Simulation summary

Compound, Symmetry, System, experiment, Method, Result
InSb, Cmcm, +0.5% biaxial strain in the (010) plane, "unstrained InSb (zincblende, F-43m): band gap 0.18 eV (298 K)", DFT-r2SCAN, calculated VBM–CBM gap 0.00 eV
Pb2Mg, Pnma, -, -, HISS, volume per atom 27.7 Å^3/atom